- elementary step BBr2* + * → BBr* + Br* on Mo(111): harmonic transition-state theory on rev-vdW-DF2 (remark: this method missed its lab check on barriers; no saddle was found on the path; a reactant or product has no intact minimum; further bonds break past the saddle) log10 of the forward rate constant in s⁻¹ (200 °C) 13.0, log10 of the forward rate constant in s⁻¹ (300 °C) 13.1, log10 of the forward rate constant in s⁻¹ (400 °C) 13.1
- reaction Rh(hfac)(CO)2* → Rh(CO)2* + hfac* on Rh(111) precovered with 2.5 CH3 per nm², 1.57 nm² cell, hfac: hexafluoroacetylacetonate: harmonic transition-state theory on rev-vdW-DF2 (remark: this method missed its lab check on clean surfaces' barriers; the barrier may be too high, as the path starts above the reactants' lowest state; the search may have missed a lower arrangement of the layer; may be too fast, as any rise to the separated fragments isn't counted) log10 of the forward rate constant in s⁻¹ (200 °C) 3.5, log10 of the forward rate constant in s⁻¹ (300 °C) 5.3, log10 of the forward rate constant in s⁻¹ (400 °C) 6.6, log10 of the reaction probability per collision from the gas (300 °C, if the layer doesn't block it) 0.0
- elementary step N2H4* → NH2NH* + H* on O-covered Ru(10-15) with 8.9 preadsorbed O atoms per nm², simulation cell of 1.35 nm² in the surface plane: harmonic transition-state theory on rev-vdW-DF2 (remark: this method missed its lab check on clean surfaces' barriers; the layer rearranges into a higher form than its reference, and a lower one may exist; the search may have missed a lower arrangement of the layer) log10 of the forward rate constant in s⁻¹ (200 °C) 0.9, log10 of the forward rate constant in s⁻¹ (300 °C) 3.1, log10 of the forward rate constant in s⁻¹ (400 °C) 4.6, log10 of the backward rate constant in s⁻¹ (300 °C, per site at unit coverages) 7.5
- elementary step N2O* → NO* + N* on Cl-covered Ir(111) with 7.8 preadsorbed Cl atoms per nm², simulation cell of 1.03 nm² in the surface plane: harmonic transition-state theory on RPBE//rev-vdW-DF2 (remark: the search may have missed a lower arrangement of the layer; an earlier saddle may be higher) log10 of the forward rate constant in s⁻¹ (200 °C) -7.3, log10 of the forward rate constant in s⁻¹ (300 °C) -4.2, log10 of the forward rate constant in s⁻¹ (400 °C) -2.0, log10 of the reaction probability per collision from the gas (300 °C, if the layer doesn't block it) -19.2
- surface reaction Hf(HCl)(NH)Cl_ads → Hf(NH)Cl_ads + HCl_ads at the Hf/N-terminated (100) surface of HfN: harmonic transition-state theory on optB88-vdW//rev-vdW-DF2 (remark: the same calculation in rev-vdW-DF2 missed its lab check on barriers; freeing the products takes more than this barrier; a reactant or product has no intact minimum; further bonds break past the saddle) log10 of the forward rate constant in s⁻¹ (200 °C) 10.6, log10 of the forward rate constant in s⁻¹ (300 °C) 10.9, log10 of the forward rate constant in s⁻¹ (400 °C) 11.1